compound & theory & remark & E$_m$ of the substitutional Ti–Ru vacancy pair [eV] \\
\hline
Ti diffusion in bulk hcp Ru & RPBE & the same calculation in r2SCAN missed its lab check & 2.13 \\